With EV93, we obtain for RhY₂Si₂ in #12 an average DOS within approximately ±0.2 eV of the Fermi level of 0.650 states/eV per atom.